HSE06 run on tetragonal V₇Pd₉ (No. 139) finished: density of states within about 0.4 eV of the Fermi level = 0.657 states/eV per atom
HSE06 run on monoclinic Ga₂As₂Se₃Te₃ (No. 10) finished: calculated band gap = 0.00 eV
PBEsol run on rhombohedral Ga₂AlB₂As₅ (No. 160) finished: volume = 19.0 Å³/atom
r2SCAN run on cubic Zr₄Ir₇Ge₆ (No. 229), lattice fixed to that of Zr₄Co₇Ge₆ finished: mean distance to the nearest neighbour = 2.516 Å, mean distance from the Ir site to its first shell of neighbours = 2.452 Å
LDA run on hexagonal TiTe (No. 187) finished: density of states within about 0.2 eV of the Fermi level = 0.289 states/eV per atom, mean Fermi velocity = 1.960 10⁵ m/s
HSE06 run on triclinic PbSnTe₂ (No. 2), atomic ordering with P-1 symmetry (remark: doubtful: it includes the strain energy of another functional's geometry) finished: energy relative to the C2/m order = 0.822 meV/atom
PBEsol run on monoclinic TlTe₂ (No. 12) finished: density = 7.806 g/cm³, mean distance to the nearest neighbour = 2.945 Å, lattice constant b = 4.429 Å, lattice constant c = 10.81 Å, β of the conventional cell = 91.58 °, mean distance from the Tl site to its 6 nearest neighbours = 3.159 Å
PBE0 run on tetragonal RbKMgSnTe₄ (No. 89) (remark: doubtful: it includes the strain energy of another functional's geometry) finished: energy relative to the I222 order = 9.974 meV/atom
TASK run on ZrNi8 (I4/mmm), spins ferromagnetic finished: density of states within about 0.4 eV of the Fermi level = 0.996 states/eV per atom, spin polarisation near the Fermi level = -69.68 %, largest spin moment on one atom = 0.552 μB
LDA run on Ga4Al3N3Sb4 (R3m) finished: calculated band gap = 0.00 eV
HSE06+D3(BJ) run on triclinic C₁₈H₁₀Se₄ (No. 2) finished: volume = 12.1 Å³/atom
HISS+SOC run on hexagonal Ti₂GaN (No. 194), [1-100] axis strained uniaxially by -0.8% finished: calculated band gap = 0.00 eV
r2SCAN run on SrCu2Se4 (I41/a) finished: reflectance at 589 nm = 47.19 %, refractive index at 589 nm = 1.524, extinction coefficient at 589 nm = 2.275, refractive index at 193 nm = 1.727, extinction coefficient at 193 nm = 1.553
HSE06+D3(BJ) run on trigonal ordered SnS₁.₂Te₀.₈ (No. 156), under biaxial strain of +0.8% in the (0001) plane finished: calculated band gap = 0.00 eV
MS-B86bl run on In2TeSe (P3m1) finished: calculated band gap = 0.43 eV
PET-MAD-S 1.6 (machine-learned potential) run on tetragonal InAlAsSb (No. 123) finished: elastic constant C44 = 15.54 GPa, Poisson's ratio (Hill average) = 0.309, longitudinal speed of sound in a polycrystal = 4.063 km/s, transverse speed of sound in a polycrystal = 2.137 km/s, elastic Debye temperature = 248.7 K